Computed values

| Compound | Symmetry | Theory | Hole mass (harmonic mean over directions) [m_e] |
|---|---|---|---|
| tetragonal MgCu2SnS4 | P-42m, no. 111 | DFT (LDA) | 0.302 |